Calculated properties

crystal; symmetry; method; magnetic moment [μB/atom]
Zr₁₀RbO₄N₈; P2/m; r²SCAN; 0.00
TlBa6Lu2Ta3O18; I4/m; HSEsol; 0.00